Calculated properties

r2SCAN ΔSCF run on baddeleyite (ZrO2), (Cl_O + Sc_Zr) complex, charge 0, on the O site with 3 Zr at 2.05 to 2.16 Å, atom: Cl with 1 Sc at 2.39 Å, 4 Zr at 2.43 to 3.30 Å and 8 O at 2.67 to 3.00 Å, part of the defect (remark: such values missed their lab check, which had only other elements) finished: Cl 2p XPS chemical shift vs. Cl on the O site (q = +1) = -0.35 eV, initial-state component of the Cl 2p XPS chemical shift, referenced to chlorine substituting for oxygen in the +1 charge state = -0.38 eV, final-state contribution to the Cl 2p core-level shift relative to Cl on the O site in charge state +1 = 0.03 eV
PBEsol ΔSCF on r2SCAN geometries run on α-Al2O3 [No. 167], (Cl_O + Mg_Al) complex, charge 0, atom: Cl with 3 Al at 2.12 to 2.24 Å, 1 Mg at 2.29 Å and 5 O at 2.70 to 2.71 Å, part of the defect (remark: such values missed their lab check, which had only other elements) finished: Cl 2p XPS chemical shift vs. Cl on the O site (q = +1) = -0.65 eV
PBEsol ΔSCF on r2SCAN geometries run on cubic ZnS, (Cl_S + V_Zn) complex, charge -1, atom: Cl with 3 Zn at 2.44 Å, part of the defect (remark: such values missed their lab check, which had only other elements) finished: Cl 2p XPS chemical shift vs. Cl on the S site (q = +1) = -0.97 eV
PBEsol ΔSCF on r2SCAN geometries run on Cu2O [Pn-3m], Cl on O's site next to Na on Cu's site, charge +1, atom: Cl with 3 Cu at 2.11 to 2.18 Å and 1 Na at 2.51 Å, part of the defect (remark: such values missed their lab check, which had only other elements) finished: Cl 2p XPS chemical shift vs. Cl on the O site (q = +1) = -0.66 eV